DFT results

Task: estimate the r2SCAN+rVV10 result for a C atom (bonded to 2 H, N and C; C-N 1.51 Å, C-C 1.52 Å) of intact adsorbed Hf(NEt2)4 on non-crystalline SiO2 carrying 4.1 fluorine atoms per nm² of surface (adsorbate coverage of 0.69 per nm²) (remark: one small patch, and a learned potential made the glass; the surface is metastable, as it has a lower form).
Answer: smallest bond length d(C–H) 1.09 Å, longest C–H bond length 1.10 Å and height above the topmost non-hydrogen atom of the adsorbate-free surface 0.7 Å